First-principles data

crystal; case; functional; remark; result
V at the Σ3 (111)[1-10] symmetric tilt grain boundary in bcc Mo; one solute atom per 0.69 nm²; DFT (PBEsol); only its sign in r2SCAN was checked against measurements; Rice-Wang change in the work of separation per solute atom (negative if embrittling) (solute left where the cleavage finds it) 0.17 eV
bcc W Σ5 (210)[001] symmetrical tilt grain boundary with P impurity; one solute per 0.90 nm² of boundary area; r2SCAN meta-GGA; "only its sign was checked against measurements; may depend strongly on the coverage"; "Rice-Wang change in the work of separation per solute atom (negative if embrittling) (solute at its most stable site on either fracture surface) -1.67 eV; change in the work of separation per area (solute at its most stable site on either fracture surface) -0.30 J/m²"
F interstitial at the Σ3(111)[1-10] symmetric tilt boundary in CaF2-type NiSi2; one solute per 0.88 nm² of boundary area; r2SCAN meta-GGA; not checked against measurements; "Rice-Wang change in the work of separation per solute atom (negative if embrittling) (solute at its most stable site on either fracture surface) -2.52 eV; change in the work of separation per area (solute at its most stable site on either fracture surface) -0.46 J/m²; free-surface segregation energy from an interstitial site in bulk NiSi2 (negative if bound) (solute at its most stable site on either fracture surface) -4.16 eV"
Ag at the Σ7 (0001) twist grain boundary in hcp Ru; one solute atom per 1.33 nm²; r2SCAN meta-GGA; only its sign was checked against measurements; "Rice-Wang change in the work of separation per solute atom (negative if embrittling) (solute at its most stable site on either fracture surface) -1.16 eV; change in the work of separation per area (solute at its most stable site on either fracture surface) -0.14 J/m²"
Al at the Mo/TaN coincidence phase boundary, (110) plane of Mo against the N-terminated (0001) plane of WC-type TaN; one solute per 1.05 nm² of interface, lattice-matched at 15:14 surface cells with a 0.4° twist, mismatch strain of 1.4% and -0.7% taken up by TaN; RPBE; "the same calculation in r2SCAN missed its lab check; an idealized interface, with no sites tried inside the TaN; the fracture surfaces are metastable"; Rice-Wang change in the work of separation per solute atom (negative if embrittling) (solute on the TaN fracture surface) -0.96 eV
substitutional Sb at a Si site of the coincidence interface joining Si-terminated NiSi2(111) to O-terminated alpha-quartz SiO2(0001); one solute per 0.88 nm² of interface, lattice-matched at 7:4 surface cells with a 19.1° twist, mismatch strain of 2.4% and 2.4% taken up by SiO2; r2SCAN meta-GGA; "this method missed its lab check; an idealized interface, with no sites tried inside the SiO2; the partner has distorted; the fracture surfaces are metastable; the conductor would break within itself first; the bare oxygen-rich face may have a lower form"; "Rice-Wang change in the work of separation per solute atom (negative if embrittling) (solute on the NiSi2 fracture surface) -0.64 eV; change in the work of separation per area (solute on the NiSi2 fracture surface) -0.12 J/m²"